Computed values

With r2SCAN, we obtain for interstitial C in TaN (space group P-6m2) (C takes a site of N and pushes that atom out, under 1 bar each of CH4 and H2, if no compound forms) (remark: not checked against measurements) a base-10 logarithm of the solid solubility of carbon at 100 °C in atoms per matrix atom of -87.8, a base-10 logarithm of the solid solubility of carbon at 400 °C in atoms per matrix atom of -46.1 and a base-10 logarithm of the solid solubility of carbon at 800 °C in atoms per matrix atom of -26.5.

Calculations on C trapped at a vacancy in Pd (space group Fm-3m) (vacancies in equilibrium, under 1 bar each of CH4 and H2, if no compound forms) with r2SCAN (remark: not checked against measurements; run without spin, though r2SCAN would give the crystal moments; a site further from the vacancy may bind it more) yield a base-10 logarithm of the solid solubility of carbon at 100 °C in atoms per matrix atom of -27.5, a base-10 logarithm of the solid solubility of carbon at 400 °C in atoms per matrix atom of -12.5 and a base-10 logarithm of the solid solubility of carbon at 800 °C in atoms per matrix atom of -5.3.

With PBEsol on rescaled r2SCAN geometries, we obtain for the bound vacancy–carbon pair in cubic copper (space group Fm-3m) (vacancies in equilibrium, under 1 bar each of CH4 and H2, if no compound forms) (remark: not checked against measurements) a base-10 logarithm of the solid solubility of carbon at 100 °C in atoms per matrix atom of -55.9, a base-10 logarithm of the solid solubility of carbon at 400 °C in atoms per matrix atom of -28.2 and a base-10 logarithm of the solid solubility of carbon at 800 °C in atoms per matrix atom of -15.1.

With PBEsol on rescaled RPBE geometries, we obtain for the bound vacancy–carbon pair in cubic nickel (space group Fm-3m) (ferromagnetic, vacancies in equilibrium, under 1 bar each of CH4 and H2, if no compound forms) (remark: not checked against measurements) a base-10 logarithm of the solid solubility of carbon at 100 °C in atoms per matrix atom of -34.1, a base-10 logarithm of the solid solubility of carbon at 400 °C in atoms per matrix atom of -16.2 and a base-10 logarithm of the solid solubility of carbon at 800 °C in atoms per matrix atom of -7.7.

Calculations on C trapped at a vacancy in Ir (space group Fm-3m) (vacancies in equilibrium, under 1 bar each of CH4 and H2, if no compound forms) with PBEsol on rescaled r2SCAN geometries (remark: not checked against measurements) yield a base-10 logarithm of the solid solubility of carbon at 100 °C in atoms per matrix atom of -52.4, a base-10 logarithm of the solid solubility of carbon at 400 °C in atoms per matrix atom of -26.4 and a base-10 logarithm of the solid solubility of carbon at 800 °C in atoms per matrix atom of -14.1.

With PBEsol on rescaled RPBE geometries, we obtain for interstitial C in Co (space group Fm-3m) (ferromagnetic, under 1 bar each of CH4 and H2, if no compound forms) (remark: the same calculation in RPBE missed its lab check on heats of solution; beyond the dilute limit, so only a formal value) a base-10 logarithm of the solid solubility of carbon at 800 °C in atoms per matrix atom of 0.0.